Calculations on a C–O defect pair (C_N–O_i) in β-trisilicon tetranitride (charge +2, spin 1/2, on the N site with 3 Si at a mean 1.73 Å, about C1 symmetry, nucleus: C with 1 O at 1.38 Å, 1 N at 1.46 Å and 1 Si at 1.85 Å, part of the defect and with the most spin) with PBEsol on HSE06 geometries yield an isotropic HFCC for ¹³C of 81.9 MHz, a b(¹³C) (where A∥ = a + 2b) of 68.6 MHz and a N↑ − N↓ in the atom's Voronoi cell of 0.622 electrons.
Calculations on the nitrogen–vacancy centre (NC–VC) in diamond (carbon) (charge -1, spin 1, about C3v symmetry, nucleus: C with 4 C at 1.53 to 1.55 Å, 2.44 Å from the atom with the most spin, mean of 3 alike) with r²SCAN on HSE06 geometries (remark: in a test radical the isotropic part was over 25% off the all-electron value) yield an isotropic HFCC for ¹³C of 15.0 MHz and a b(¹³C) (where A∥ = a + 2b) of 1.86 MHz.
With r²SCAN on HSE06 geometries, we obtain for a N–O defect pair (N_C–O_i) in 4H-carborundum (4H polytype, charge 0, spin 1/2, on the quasi-cubic site of C, about Cs symmetry, nucleus: C with 4 Si at 1.85 to 1.88 Å, 1.85 Å from the atom with the most spin, mean of 2 alike) (remark: this charge is never the stable one; in a test radical the isotropic part was over 25% off the all-electron value) an isotropic HFCC for ¹³C of 33.4 MHz and a b(¹³C) (where A∥ = a + 2b) of 2.63 MHz.
Calculations on a C–vacancy defect pair (CSi–VO) in α-quartz silicon(IV) oxide (space group P3221) (charge -1, spin 1/2, about C1 symmetry, nucleus: C with 2 O at 1.35 to 1.38 Å and 1 Si at 1.87 Å, part of the defect and with the most spin) with r²SCAN on HSE06 geometries (remark: in a test radical the isotropic part was over 25% off the all-electron value) yield an isotropic HFCC for ¹³C of 149 MHz and a b(¹³C) (where A∥ = a + 2b) of 77.9 MHz.
With HSE06, we obtain for a C–Zn defect pair (CSi–ZnSi) in Si (elemental silicon) (charge -1, spin 1/2, about Cs symmetry, nucleus: C with 3 Si at 1.93 to 1.94 Å and 1 Zn at 2.12 Å, part of the defect, 3.99 Å from the atom with the most spin) an isotropic HFCC for ¹³C of -3.22 MHz, a b(¹³C) (where A∥ = a + 2b) of 1.11 MHz, a N↑ − N↓ in the atom's Voronoi cell of 0.006 electrons and an atomic p spin population ρp (PAW sphere) of 0.003 electrons.
With DD-PBE0 on HSE06 geometries, we obtain for a C–H defect pair (C_Si–H_i) in zincblende SiGe (space group F-43m) (an ordered alloy, charge 0, spin 1/2, about C3v symmetry, nucleus: C with 1 H at 1.11 Å and 3 Ge at 2.05 Å, part of the defect, 3.27 Å from the atom with the most spin) an isotropic HFCC for ¹³C of 102 MHz, a b(¹³C) (where A∥ = a + 2b) of 5.35 MHz and a N↑ − N↓ in the atom's Voronoi cell of 0.055 electrons.